crystal	symmetry	case	theory	calculated band gap [eV]
Sr₂CaN	Immm, #71	-	r2SCAN+rVV10	0.00
Gd₀.₂₅La₁.₇₅O₃	P3̄m1, #164	configurationally random alloy	HSE06	5.30
Sc₁.₂₅In₀.₇₅O₃	Ia3̄, #206	configurationally random alloy	HSE06	4.65
ZnGe₀.₂₅Sn₀.₇₅P₂	I4̄2d, #122	configurationally random alloy	HSE06	1.71
LuTa₀.₇₅Nb₀.₂₅O₄	C2/c, #15	configurationally random alloy	HSE06	5.35
TiNbC	P3m1, #156	-	r²SCAN	0.00
Ba₃V₀.₅As₁.₅O₈	R3̄m, #166	configurationally random alloy	HSE06	5.68
HfHSeI	R3m, #160	-	r2SCAN+rVV10	2.05